First-principles data

We ran r²SCAN on Zr4PdPt3In8 (space group I4/mmm) and found that its volume is 19.8 Å³ per atom.

When a (100)-oriented InPS2Se2 surface (space group #5) (film 8.8 angstroms in thickness) is calculated with PET-MAD-S 1.6 (machine-learned potential), the surface energy is 0.33 J/m².

When neutral carbon in an interstitial position (C(i)) in ZnCuIrY3Mg3 (space group #143) (relative to the pure elements, supercell of 27 atoms) is calculated with DFT-LDA (remark: doubtful: it includes the strain energy of another functional's geometry), the defect formation energy is 0.61 eV.

We ran r2SCAN+rVV10 on Al2CuNiCo (space group #156) and found that its density of states within about 0.4 eV of the Fermi level is 0.572 states/eV per atom.

We ran GGA-PBEsol on Si substituting for Ga (site 1 of 5) in Ba2CuGa7 (space group Cmm2) (1 in 21) (remark: doubtful) and found that its density of states within about 0.4 eV of the Fermi level is 0.334 states/eV per atom.

When MgTiNi (space group P4/nmm) is calculated with GGA-PBEsol, the volume is 15.4 Å³ per atom.

When a selenium dopant on a copper site (SeCu) in spinel GeCu2O4 (1 out of 8) is calculated with PBEsol+DMFT (remark: not the ground state), the largest lasting moment of a d shell in the paramagnet is 0.849 μB and the largest instantaneous moment of a d shell is 0.939 μB.

We ran r²SCAN on In2AlNAs2 (space group I-4m2) and found that its volume is 21.8 Å³ per atom.

We ran GGA-PBEsol on a neutral Ca-on-Au antisite (site 4 of 5) in BaCaAu10 (space group Pmmm) (24-atom cell) and found that its density of states within about 0.4 eV of the Fermi level is 0.407 states/eV per atom.

When olivine magnesium orthosilicate is calculated with GGA-PBEsol, the energy of formation is -2.93 eV per atom. As measured, it has a formation enthalpy of -2174.4 kJ/mol (forsterite, 298 K, assessed for consistency with phase equilibria).

We ran GGA-PBEsol on AuAgMg2O4 (space group #65) (remark: doubtful: two programs disagree under PBEsol) and found that its energy of mixing from MgAgO2 and MgAuO2 in the Cmmm structure is 10.10 meV/atom.

We ran r2SCAN+SOC on Ga substituting for Si in La3Pd2Si2N3 (space group I4/mmm) (1 in 10) and found that its substitution energy is 0.79 eV.